r2SCAN with hybrid band edges gives the a-Al0.5Ta0.5O1.45N0.36/4H-SiC interface (remark: a learned potential made the glass) a hole barrier of 1.62 eV.

r2SCAN+rVV10 predicts that tetragonal MoO2(001)/ζ-Fe2N-type V2C(110), lattice match 2 has a work of separation of 4.53 J/m², a shortest distance across of 1.85 Å and a contact potential of 0.522 eV.

r2SCAN gives the Ga4Sc3 (110) surface (Immm, No. 71) a work function of 3.92 eV.

r2SCAN+rVV10 with HSE06 band edges predicts that the hexagonal Ti(0001)/tetragonal Bi2O2Se(103) interface (remark: this method failed a lab check: a barrier's change between two metals on one substrate) has an electron barrier of -0.322 eV and a hole barrier of 1.27 eV.

r2SCAN+rVV10 predicts that Fm-3m TiC(100) on I4/mmm TiGa3(001) has a work of separation of 2.37 J/m², a shortest distance across of 2.06 Å and a contact potential of 0.250 eV.

r2SCAN+rVV10 gives orthorhombic InSbS3(001)/cubic CdTe(111)B a work of separation of 0.376 J/m², a shortest distance across of 2.47 Å and an interface dipole of -0.245 eV.

r2SCAN+rVV10 gives orthorhombic Al4CO4(010)/tetragonal SnO2(101) a work of separation of 2.14 J/m², a shortest distance across of 1.81 Å and an interface dipole of -0.0199 eV.

r2SCAN+rVV10 predicts that Fm-3m Au(110) on Fd-3m Ca2Ta2O7(110) (remark: this method failed a lab check: work of separation) has a work of separation of 0.599 J/m².

r2SCAN+rVV10 gives P3121 AlAsO4(01-12) on P3221 SiO2(01-11) a shortest distance across of 1.59 Å.

dielectric-dependent PBE0 predicts that the a-Ti0.7Sr0.3O1.7/4H-SiC interface (remark: a learned potential made the glass) has a theoretical insulator gap of 5.09 eV.

r2SCAN+rVV10 with HSE06 band edges predicts that the monoclinic Ni5Ge3(100)/cubic Xe(110) interface (remark: this method failed a lab check: a barrier's change between two metals on one substrate) has an electron barrier of 3.52 eV and a hole barrier of 3.45 eV.

r2SCAN+rVV10 gives cubic K2Se(111)/tetragonal Ga2AsP(100) [zincblende (110)], lattice match 3 a work of separation of 0.219 J/m², a shortest distance across of 3.14 Å and an interface dipole of -1.10 eV.

r2SCAN+rVV10 predicts that Pnma LaInO3(001) on P-4m2 AlInAs2(100) [zincblende (110)] has a work of separation of 1.99 J/m², a shortest distance across of 1.77 Å and an interface dipole of -1.48 eV.

HSE06 + SOC predicts that the Ga0.375In0.625P/AlAs heterojunction, coherently strained to (001)-oriented GaAs has an electron barrier from the first layer into the second of 0.111 eV, a hole barrier from the first layer into the second of 0.115 eV, a theoretical first layer's gap of 1.75 eV and a theoretical second layer's gap of 1.97 eV.

r2SCAN predicts that the NiRe/a-Al2O3 interface (remark: a learned potential made the glass) has a work function of the parted electrode of 4.45 eV and a unrelaxed work of separation of 1.74 J/m².

r2SCAN+rVV10 gives P213 CoSi(100) on I-42d AgGaSe2(101) (remark: this method failed a lab check: work of separation) a work of separation of 1.31 J/m².

r2SCAN+rVV10 with HSE06 band edges gives the orthorhombic AlInN2(100) [wurtzite (11-20)]/cubic CdS(110) interface a valence offset (film less substrate) of -0.420 eV and a conduction offset (film less substrate) of -0.0155 eV.

r2SCAN+rVV10 predicts that P6/mmm LaZn5(0001) on Im-3m Ta(110) has a work of separation of 3.80 J/m², a shortest distance across of 2.60 Å and a contact potential of -0.301 eV.

r2SCAN+rVV10 gives tetragonal Hf3Ge2(111)/orthorhombic Cu2ZnSiS4(110) (remark: this method failed a lab check: work of separation) a work of separation of 1.86 J/m².

r2SCAN+rVV10 gives monoclinic MgV2O6(001)/tetragonal SnO2(110), lattice match 2 a work of separation of 0.772 J/m², a shortest distance across of 1.94 Å and an interface dipole of -0.721 eV.

r2SCAN+rVV10 with HSE06 band edges gives P4/mmm TiAlN2(001) [rock salt (100)] on P2/c ScNbO4(110) (remark: this method failed a lab check: a barrier's change between two metals on one substrate) an electron barrier of 1.08 eV and a hole barrier of 4.05 eV.

r2SCAN+rVV10 with HSE06 band edges predicts that the body-centered cubic W(100)/cubic MgSe2(100) interface (remark: this method failed a lab check: a barrier's change between two metals on one substrate) has an electron barrier of 0.728 eV and a hole barrier of 1.94 eV.

r2SCAN+rVV10 gives body-centered tetragonal Pa(101)/orthorhombic SrCaSi(101), lattice match 3 a shortest distance across of 3.04 Å and an interface dipole of 1.27 eV.

r2SCAN+rVV10 gives D8m W5Si3(100)/orthorhombic Sr3GeO(010) (remark: this method failed a lab check: work of separation) a work of separation of 1.67 J/m².

r2SCAN+rVV10 gives Pm-3m Fe4N(100) on C2/m TaSb2(20-1) a work of separation of 2.87 J/m², a shortest distance across of 2.57 Å and a contact potential of -0.110 eV.

r2SCAN+rVV10 gives hexagonal TaS2(0001)/monoclinic La2SiO5(010) a shortest distance across of 1.63 Å and an interface dipole of 0.815 eV.

r2SCAN+rVV10 gives Au2La2Ge3 (Cmcm, No. 63) a work of adhesion to MgO(001) by r2SCAN+rVV10 of 0.76 J/m², an energy of the interface with MgO(001) by r2SCAN+rVV10 of 1.61 J/m² and a wetting ratio with MgO(001) by r2SCAN+rVV10 of 0.34.

r2SCAN+rVV10 with HSE06 band edges gives the cubic Na2S(110)/hexagonal CaP(10-10) interface a valence offset (film less substrate) of -2.56 eV and a conduction offset (film less substrate) of -0.000589 eV.

HSE06 + SOC gives the Ga0.125Al0.875As/AlAs heterojunction, coherently strained to (001)-oriented AlAs an electron barrier from the first layer into the second of -0.0677 eV, a hole barrier from the first layer into the second of 0.0774 eV, a theoretical first layer's gap of 1.98 eV and a theoretical second layer's gap of 1.99 eV.

HSE06 + SOC predicts that the Ga0.625In0.375N/Ga0.8125In0.1875N heterojunction, coherently strained to (0001)-oriented Ga0.625In0.375N (remark: this method failed a lab check: barrier for holes) has a hole barrier from the first layer into the second of 0.103 eV.

r2SCAN predicts that HfSc5C4 (C2/m, No. 12) has a largest atomic moment of 0.09 μB, a magnetisation of 0.08 T and a size of the spin polarisation at Fermi level of 33 %.

r2SCAN+rVV10 gives pyrite-type PdSb2(100)/tetragonal ZnF2(110) (remark: this method failed a lab check: work of separation) a work of separation of 0.603 J/m².